First-principles data

harmonic transition-state theory on r²SCAN+rVV10//rev-vdW-DF2 predicts that the reaction P2* → 2 P* on Si-terminated tetragonal MoSi2(112) (remark: the same calculation in rev-vdW-DF2 missed its lab check on barriers; the surface itself rearranges) has a base-10 logarithm of the forward reaction rate constant in s⁻¹ at 200 °C of 8.0, a base-10 logarithm of the forward reaction rate constant in s⁻¹ at 300 °C of 8.8, a base-10 logarithm of the forward reaction rate constant in s⁻¹ at 400 °C of 9.4 and a log10(k_rev/s⁻¹) at 300 °C, per site at unit coverages of 6.6.
rev-vdW-DF2//r²SCAN+rVV10 gives the reaction O-H* + SiMe3(NHSiMe3) → O-SiMe3* + SiMe3(NH2) (first ligand exchange) on hydroxylated (101) surface of α-cristobalite SiO2, 4.9 OH nm⁻², all single silanols (1.63 nm² cell) (remark: r2SCAN+rVV10 missed its lab check on barriers) an activation barrier from the adsorbed state of 0.75 eV, a saddle-point energy relative to the separated reactants of -0.08 eV, a barrier for the back reaction of the adsorbed products of 1.05 eV and a maximum uphill energy along the full pathway through desorption, from any state to any later one of 0.75 eV.
DFT (r2SCAN) predicts that (110) surface of CsCl-type NiAl after random deposition of 7.5 C atoms per nm² and annealing (mean of 2 samples, 93 Å² surface cell) has an average interfacial Al-C bond length (added atoms to substrate) of 2.08 Å and an average interfacial Ni-C bond length (added atoms to substrate) of 2.01 Å.
rev-vdW-DF2 predicts that Ru in place of one N atom 0.8 Å below the N-terminated ε-TaN(10-11) surface (Ru relaxes off the site) (remark: this method missed its lab check on pure metals) has a substitution energy (Ru taken from solid Ru, N returned to gaseous NH3 minus 3/2 H2) of 2.04 eV and a ΔE_seg (this site minus the equivalent site at 4.8 Å depth) of -4.91 eV.
rev-vdW-DF2//r²SCAN+rVV10 gives hexafluoroacetylacetone (enol) adsorbed on amorphous Al2O3 surface bearing 7.2 OH groups per nm² (1.11 nm² cell) (remark: not checked against measurements; one patch of a glass that a learned potential made; the slab has a lower form) an adsorption energy for molecular (undissociated) adsorption, negative if favorable of -1.18 eV.
HSE06 on r²SCAN geometries predicts that an O atom (bonded to 1 In, 1 Ga and 2 Zn at 1.91 to 2.29 Å) in a-InGaZnO (In:Ga:Zn = 2:2:1) (defect-free, quenched sample 4) (remark: such values missed their lab check; a learned potential made the glass) has a ¹⁷O C_Q of -3.65 MHz.
LAK on r²SCAN geometries gives an H atom (neighbours Zn at 1.75 Å (which has 3 O), In at 1.93 Å (5 O); nearest O at 2.72 and 2.92 Å) at an O vacancy holding one H (charge +1; as H on metal; the missing O was bonded to 2 In and 2 Zn; nearest metals In at 2.1 Å, Zn at 2.2 Å, In at 2.5 Å, Zn at 2.7 Å and Zn at 2.7 Å) in amorphous ternary oxide containing indium and zinc in a mole ratio of 1 to 3 (remark: such values missed their lab check, which had only other elements; a learned potential made the glass) a quadrupolar coupling C_Q(²H) of 0.042 MHz and a quadrupolar asymmetry parameter ηQ of 0.59.
hybrid DFT (HSE06) predicts that a Si atom (bonded to 4 O at 1.59 to 1.61 Å; 6.1 Å into the amorphous SiO2 from the interface) in a stack of SiO2/Si(001) (biaxial strain: 1.5%, compressive) (remark: one small model of the interface) has a q_Si (IAO, ground state) of 1.86 e.